Computed values

Task: estimate the HSE06 result for interstitial H next to interstitial H in beta-Si3N4 (space group P63/m) (charge -1, spin 1/2, about Cs symmetry, nucleus: N with 3 Si at 1.71 to 1.75 Å, 1.75 Å from the atom with the most spin, mean of 2 alike, the higher in isotropic coupling's size of 2 such) (remark: this charge is never the stable one).
Answer: principal ¹⁴N hyperfine value (smallest in size) 39.2 MHz, principal ¹⁴N hyperfine value (middle in size) 39.4 MHz, principal ¹⁴N hyperfine value (largest in size) 43.4 MHz and core-polarization part of the isotropic ¹⁴N hyperfine coupling -0.33 MHz